Within DFT (r2SCAN), La3Ga3Ge2 (Cmcm) is found to have a states at the Fermi level of 0.50 per eV per atom.

Within r2SCAN+rVV10 shifted to the HSE06 gap, K3MgIn3Cl8 (R-3m) is found to have a refractive index at long wavelengths of 1.79, an electronic permittivity of 3.19, a refractive index at 589 nm of 1.84, a birefringence at long wavelengths of 0.033, a birefringence at 589 nm of 0.032 and a Abbe number of 19.

Within DFT (r2SCAN), La2CuSnO6 (P21/m) is found to have a calculated band gap of 0.94 eV.

RbBaNbS4 (P21/m) was studied in r2SCAN+rVV10, where its calculated band gap equals 2.55 eV.

BiBr2Cl (C2/m) was studied in r2SCAN+rVV10 shifted to the HSE06 gap, where its refractive index at long wavelengths equals 2.19, its electronic permittivity equals 4.82, its refractive index at 589 nm equals 2.31, its birefringence at long wavelengths equals 0.122, its birefringence at 589 nm equals 0.155 and its Abbe number equals 14.

Within DFT (r2SCAN), Ca4MgIn5 (P4/mmm) is found to have a unscreened plasma energy of free electrons of 5.81 eV, a least unscreened plasma energy over polarisations of 4.93 eV, a lowest plasmon of 11.36 eV, a plasmonic quality −ε1/ε2 at 633 nm of 1.0, a sunlight absorbed by an opaque piece of 29 % and a daylight through a 10 nm film of 37 %.

CsRbPtH2 (R3m) was studied in r2SCAN shifted to the HSE06 gap with spin–orbit coupling, where its onset of direct absorption at 1 per μm equals 2.91 eV, its calculated onset above band gap equals 0.14 eV, its onset of direct absorption at 10 per μm equals 3.29 eV, its direct absorption at 589 nm equals 0.00 per μm and its efficiency of an ideal solar cell 0.5 μm thick by direct absorption equals 5.2 %.

Within DFT (r2SCAN), VCo6Ga5 (Cmmm) is found to have a states at the Fermi level per eV per atom of its element (V 3d) of 0.83, a states at the Fermi level per eV per atom of its element (Co 3d) of 0.41, a states at the Fermi level per eV per atom of its element (Ga 4s) of 0.018 and a states at the Fermi level per eV per atom of its element (Ga 4p) of 0.12.

Within DFT (r2SCAN), BaLaZnNbO6 (P1) is found to have an elastic constant (C45) of -3.6 GPa, an elastic constant (C46) of -1.5 GPa and an elastic constant (C56) of -16.5 GPa.

Within DFT (r2SCAN), YMg11Zn (C2/m) is found to have a reflectance (450 nm) of 80 %, a reflectance (550 nm) of 78 %, a reflectance (633 nm) of 78 % and a reflectance (650 nm) of 78 %.

Within DFT (r2SCAN), ordered Ba0.5Sr0.5Sn3 (R-3m) is found to have a reflectance (450 nm) of 68 %, a reflectance (550 nm) of 66 %, a reflectance (633 nm) of 66 % and a reflectance (650 nm) of 66 %.

Within r2SCAN+rVV10, C32H26Mn2N4O10 (P-1) is found to have a gap slope with pressure of -134 meV/GPa, a calculated gap slope with log volume of 2.53 eV, a calculated least direct gap slope with log volume of 2.40 eV, a log moment slope with log volume of 0.00 and a hydrostatic bulk modulus of 18.8 GPa.

Within DFT (r2SCAN), LaCu2Ge2 (I4/mmm) is found to have an electrons per atom (filled shells, La 5d) of 2.3, a band centre from the Fermi level (filled shells, La 5d) of -2.70 eV, an electrons per atom (filled shells, La 4f) of 0.2, a band centre from the Fermi level (filled shells, La 4f) of -1.93 eV, an electrons per atom (filled shells, Cu 3d) of 9.7 and a band centre from the Fermi level (filled shells, Cu 3d) of -3.39 eV.

C30H34P2S2 (P1) was studied in r2SCAN+rVV10 shifted to the HSE06 gap, where its refractive index at long wavelengths equals 1.84, its electronic permittivity equals 3.38, its refractive index at 589 nm equals 1.95, its birefringence at long wavelengths equals 0.211, its birefringence at 589 nm equals 0.376 and its Abbe number equals 5.0.

Within DFT (r2SCAN), Ca(AsF6)F (P-1) is found to have an elastic constant (C24) of 2.1 GPa, an elastic constant (C25) of 1.2 GPa, an elastic constant (C26) of -20.4 GPa, an elastic constant (C34) of -7.7 GPa, an elastic constant (C35) of -8.0 GPa and an elastic constant (C36) of -2.7 GPa.

C14N4Cl4F6 (P-1) was studied in r2SCAN+rVV10, where its mean electron effective mass equals 4.90 electron masses.